DFT results

amorphous InGaZnO4 quenched at 3 K/ps, O atom (bonded to 1 In and 2 Ga; 2.77 Å from the defect) at interstitial H (charge -1; as a hydroxyl; nearest metals Ga at 2.4 Å, In at 2.7 Å, Ga at 2.7 Å, In at 2.9 Å and Ga at 3.2 Å)
functional: LAK on r2SCAN geometries
remark: such values missed their lab check; a learned potential made the glass; it may ionize in a larger cell; metals trap two of the electrons, and in HSE06 such forms are almost never as stable as charge +1
quadrupole coupling C_Q of ¹⁷O: 5.66 MHz